DFT results

theta-TaN (P6̄m2), (112̄0)-oriented surface, 5.9 Å film
functional: PET-OMAD-S (machine-learned potential)
E_surf: 3.02 J m-2

zinc-blende BP (F-43m), (110) surface, 19.2 Å film
functional: DFT-PBE
remark: doubtful: it includes the strain energy of another functional's geometry
E_surf: 1.98 J m-2

HfOS (P2₁3), (001)-oriented surface, 8.5 Å film
functional: PW91
remark: doubtful: it includes the strain energy of another functional's geometry
E_surf: 1.54 J m-2

GaBSb2 (R3m), (11-20) surface, 6.1 Å film
functional: DFT-PBE
E_surf: 0.35 J m-2

ilmenite-type MgSnO3 (R-3), (0001) surface, 14.3 Å film
functional: MACE-MPA-0 (machine-learned potential)
E_surf: 1.01 J m-2

ScTaGa2As2 (F222), (110) surface, 6.6 Å film
functional: DFT-PBEsol
E_surf: 1.30 J m-2

LaNiBP (P4/nmm), (100)-oriented surface, 6.0 Å film
functional: DFT-PBEsol
E_surf: 1.36 J m-2

TiNbCN (R3m), (112̄0)-oriented surface, 6.2 Å film
functional: PET-OMAD-S (machine-learned potential)
E_surf: 3.15 J m-2

BiInS₃ (P2₁/m), (010)-oriented surface, 7.7 Å film
functional: optB88-vdW
remark: doubtful: it includes the strain energy of another functional's geometry
E_surf: 0.53 J m-2

Ag₄WO₄ (I4/mmm), (110)-oriented surface, 9.9 Å film
functional: PET-OMat-S+D3(BJ) (machine-learned potential)
E_surf: 0.72 J m-2

monteponite (CdO), (001)-oriented surface, 21.2 Å film
functional: PBE+D3(BJ)
remark: doubtful: it includes the strain energy of another functional's geometry
E_surf: 0.82 J m-2
observed: CdO (Fm-3m): mean surface energy = 0.5 J/m² (rough surface enthalpy from heat of dissolution of powder, heat of solution calorimetry)

zinc-blende GaSb, (110)-oriented surface, 6.6 Å film
functional: DFT-PBE
E_surf: 0.47 J m-2